According to r2SCAN on HSE06 geometries, Pt on Si's site in beta-Si3N4 (P63/m) (charge -1, spin 1/2, about C1 symmetry, nucleus: Si with 4 N at 1.65 to 1.75 Å, 3.09 Å from the atom with the most spin) has a spin-up minus spin-down electron count in the atom's Voronoi cell of 0.002 electrons. At the PBEsol on HSE06 geometries level, an In-for-Hf substitution in monoclinic hafnium oxide (P21/c) (charge 0, spin 1/2, about C1 symmetry, nucleus: Hf with 7 O at 2.07 to 2.18 Å, 2.07 Å from the atom with the most spin) (remark: a lower, rearranged state exists) shows a spin-up minus spin-down electron count in the atom's Voronoi cell of -0.012 electrons. According to DD-PBE0 on HSE06 geometries, substitutional In paired with C in an interstitial position in silicon-I (charge 0, spin 1/2, about Cs symmetry, nucleus: Si with 4 Si at 2.32 to 2.36 Å, 3.36 Å from the atom with the most spin, mean of 2 alike) (remark: sensitive to the k-mesh) has a spin-up minus spin-down electron count in the atom's Voronoi cell of 0.040 electrons. At the r2SCAN on HSE06 geometries level, Fe in an interstitial position in 4H-silicon carbide (4H polytype, charge +1, spin 3/2, about C3v symmetry, nucleus: C with 4 Si at 1.86 to 2.01 Å and 1 Fe at 2.09 Å, 2.09 Å from the atom with the most spin, mean of 3 alike) shows a spin-up minus spin-down electron count in the atom's Voronoi cell of 0.049 electrons. According to HSE06, a Tc-for-Si substitution in alpha-quartz silica (charge +2, spin 1/2, about C2 symmetry, nucleus: Si with 4 O at 1.58 to 1.74 Å, 3.28 Å from the atom with the most spin, mean of 2 alike) has a spin-up minus spin-down electron count in the atom's Voronoi cell of 0.002 electrons, a net p-electron spin within the atom's projector augmented-wave sphere of 0.001 electrons and an integrated d spin density inside the atomic PAW sphere of 0.001 electrons.